Simulation summary

tetragonal BaAgSb (I41md)
functional: r2SCAN+rVV10
enthalpy of formation: -0.88 eV per atom

orthorhombic CaZrS3 (Pnma)
functional: r2SCAN
enthalpy of formation: -2.02 eV per atom

orthorhombic Ag2BiTe3 (Cmcm)
functional: r2SCAN+rVV10
enthalpy of formation: -0.07 eV per atom

hexagonal PaPt3 (P63/mmc)
functional: r2SCAN
enthalpy of formation: -1.09 eV per atom

palladseite (Pd17Se15)
functional: r2SCAN
enthalpy of formation: -0.38 eV per atom

triclinic C3H6LiO7P (P-1)
functional: r2SCAN+rVV10
enthalpy of formation: -1.23 eV per atom

cubic CaCr2O4 (Fd-3m)
functional: r2SCAN+U
enthalpy of formation: -2.64 eV per atom
measured: CaCr2O4 (phase not stated): formation enthalpy -1830 kJ/mol (298 K)

rhombohedral BaNi3(CO3)4 (R32)
functional: r2SCAN+U
enthalpy of formation: -1.70 eV per atom

Ce6CrSi2S14 (P1)
functional: r2SCAN
enthalpy of formation: -1.91 eV per atom

rhombohedral NaNi(CO3)2 (R-3)
functional: r2SCAN+U
enthalpy of formation: -1.53 eV per atom

orthorhombic SrNi2Sn2 (Fddd)
functional: r2SCAN
enthalpy of formation: -0.39 eV per atom

orthorhombic Ru5Si3 (Pbam)
functional: r2SCAN
enthalpy of formation: -0.46 eV per atom

Sr5Te4Se (I4/mmm)
functional: r2SCAN+rVV10
enthalpy of formation: -2.09 eV per atom

monoclinic In2TiF6 (C2/m)
functional: r2SCAN+U+rVV10
enthalpy of formation: -2.86 eV per atom

tetragonal Ca2Pt7GaSi3 (I-4m2)
functional: r2SCAN
enthalpy of formation: -0.91 eV per atom

trigonal Zr4Bi2AsP (P-3m1)
functional: r2SCAN
enthalpy of formation: -1.04 eV per atom

triclinic C10H7Br2NO2 (P-1)
functional: r2SCAN+rVV10
enthalpy of formation: -0.17 eV per atom

monoclinic Cu2Sn2Cl7 (C2/m)
functional: r2SCAN+rVV10
enthalpy of formation: -0.93 eV per atom

Rb2PuSnTe4 (P2/m)
functional: r2SCAN+rVV10
enthalpy of formation: -1.03 eV per atom

tetragonal SiO2 (I4/mmm)
functional: r2SCAN
enthalpy of formation: -3.00 eV per atom
measured: SiO2 (cristobalite): formation enthalpy -3.142 eV/atom (298 K, marked uncertain)

hexagonal V5Ga4 (P63/mcm)
functional: r2SCAN
enthalpy of formation: -0.25 eV per atom

orthorhombic Y2InAl (Amm2)
functional: r2SCAN
enthalpy of formation: -0.54 eV per atom

tetragonal MgPd2Ag (P4/mmm)
functional: r2SCAN
enthalpy of formation: -0.44 eV per atom

monoclinic Eu4AmO(BO3)3 (Cm)
functional: r2SCAN
enthalpy of formation: -3.06 eV per atom

LaCoAl11 (C2/m)
functional: r2SCAN
enthalpy of formation: -0.22 eV per atom

Rb3Sr3IO8 (R-3m)
functional: r2SCAN
enthalpy of formation: -1.90 eV per atom

tetragonal Ti5MoAl2 (I4/mmm)
functional: r2SCAN
enthalpy of formation: -0.28 eV per atom

triclinic C10H16N6O4S (P-1)
functional: r2SCAN+rVV10
enthalpy of formation: -0.38 eV per atom

rhombohedral Rb2HgGeBr6 (R-3)
functional: r2SCAN+rVV10
enthalpy of formation: -1.14 eV per atom

monoclinic TlAg2IBr2 (P21/m)
functional: r2SCAN+rVV10
enthalpy of formation: -0.53 eV per atom

La2Pd3InGe4 (P-4m2)
functional: r2SCAN
enthalpy of formation: -0.81 eV per atom

Ba3Pd3Sn (Cmcm)
functional: r2SCAN
enthalpy of formation: -0.65 eV per atom